Computed values

* A15 niobium-germanium, As atom occupying a Nb lattice site (As_Nb), on 1 of 24 sublattice sites: DFT-HSE06 substitution energy E_sub -0.61 eV
* tetragonal FePt6Pd (space group #123): DFT-PBEsol mean density of states in a window of roughly ±0.4 eV centred on E_F 1.043 states/eV per atom, spin polarisation near the Fermi level -6.85 %, largest atomic spin magnetic moment 3.254 μ_B
* rhombohedral CaTaN2 (space group #166): DFT-PBEsol mean density of states in a window of roughly ±0.2 eV centred on E_F 0.317 states/eV per atom, average band velocity magnitude at E_F 6.018 10⁵ m/s, shear modulus (VRH average) 156.5 GPa, Hill-averaged Young's modulus 377.6 GPa, second-order elastic constant C11 435.3 GPa, second-order elastic constant C12 101.5 GPa
* monoclinic IrSnTe4 (space group #12): DFT-PBEsol unit-cell parameter a 12.93 Å, lattice parameter b 4.080 Å, length of lattice vector c 7.231 Å, calculated density 8.376 g/cc, average nearest-neighbor distance 2.709 Å, β (conventional cell) 121.4 deg
* orthorhombic Sc3Cu2Ga9 (space group #71), neutral Cu interstitial (Cu_i), 42-atom supercell, referenced to the pure elements: r²SCAN+rVV10 (remark: doubtful: it includes the strain energy of another functional's geometry) defect formation energy 1.18 eV
* Mo3Re2S10 (space group Cm), sheet, 1 layer: DFT-r2SCAN E_vac − E_CBM 4.37 eV
* tetragonal RhNi3Al4 (space group #123): HSEsol mean density of states in a window of roughly ±0.4 eV centred on E_F 0.281 states/eV per atom
* orthorhombic MgPd5AlGa (space group #42): SG4 mean density of states in a window of roughly ±0.4 eV centred on E_F 0.352 states/eV per atom, ΔE_mix vs. I4/mmm MgPd5Al2 and I4/mmm MgPd5Ga2 -1.068 meV/atom
* rhombohedral V4Mo (space group #166), (0001) surface plane, 13.0 Å thick film: r²SCAN-L mean density of states in a window of roughly ±0.2 eV centred on E_F 1.580 states/eV per atom
* tetragonal Sc4PdAg3 (space group #123), (110) surface plane, 4.7 Å thick film: DFT-r2SCAN vacuum work function 3.53 eV
* tetragonal Zr3RuLi2 (space group #123): DFT-HSE06 calculated electronic band gap 0.00 eV
* tetragonal CsRu2As2 (space group #139), neutral O at an interstitial site (O_i), 25-atom supercell, referenced to the pure elements: r²SCAN+rVV10 defect formation energy -2.16 eV
* Ir4MgZnAl2 (space group I4/mmm): DFT-PBEsol bulk modulus B_0 225 GPa
* orthorhombic La5IrGa2 (space group #55), (010) surface plane, 6.0 Å thick film: r²SCAN+SOC vacuum work function 2.61 eV
* monoclinic Cr2Si2O7 (space group #12), Sn atom occupying a Cr lattice site (Sn_Cr), on 1 of 6 sublattice sites: DFT-r2SCAN (remark: not the ground state; doubtful) net magnetic moment of the simulation cell (spin only) 14 μ_B
* tetragonal ordered In0.8Ga0.2As (space group #82): MACE-MPA-0 (machine-learned potential) second-order elastic constant C44 32.75 GPa, Poisson's ratio (Voigt–Reuss–Hill average) 0.318, theoretical Vickers hardness (H_v, empirical model) 3.377 GPa, longitudinal acoustic velocity (polycrystalline average) 3.991 km s⁻¹, v_t (polycrystal) 2.061 km s⁻¹, θ_D^el 224.9 K
* monoclinic Ca2NbN3 (space group #15), (001) surface plane, 5.3 Å thick film: DFT-r2SCAN E_vac − E_CBM 1.36 eV
* monoclinic Co8C3N (space group #12): DFT-PBEsol ΔH_f -0.02 eV/atom
* monoclinic CrAsS4 (space group #12): DFT-HSE06 largest atomic spin magnetic moment 3.001 μ_B
* trigonal Pt2AuZn7 (space group #156): DFT-PBEsol mean density of states in a window of roughly ±0.4 eV centred on E_F 0.300 states/eV per atom
* monoclinic ZrNbNiP (space group #11), (010) surface plane, 8.9 Å thick film: DFT-PBEsol vacuum work function 3.89 eV
* SrNiCuSi (space group P-6m2), neutral O interstitial, 32-atom cell: DFT (LDA) mean density of states in a window of roughly ±0.4 eV centred on E_F 0.453 states/eV per atom
* W3TaNb2Pt6 (space group C2/m): PET-OMat-S (machine-learned potential) shear modulus (VRH average) 126.1 GPa, Hill-averaged Young's modulus 324.7 GPa, max. Γ phonon freq. (computed cell) 218.2 1/cm, ΔE_mix vs. Cmmm WNbPt2 and Cmmm WTaPt2 -1.074 meV/atom, Poisson's ratio (Voigt–Reuss–Hill average) 0.287, longitudinal acoustic velocity (polycrystalline average) 4.834 km s⁻¹
* cubic zirconium trialuminide, neutral Zr-site vacancy (V_Zr), 32-atom simulation cell: N12 mean density of states in a window of roughly ±0.4 eV centred on E_F 0.339 states/eV per atom